Calculated properties

- Ag-doped Σ11(332)[1$\bar{1}$0] symmetric tilt grain boundary in bcc Mo, substitutional (Mo replaced), solute loading 1.07 atoms per nm²: r²SCAN shortest Ag-Mo contact 2.60 Å, net atomic charge of the Ag solute from Bader analysis -0.80 e, increase in normal expansion over the pure, solute-free grain boundary 0.01 Å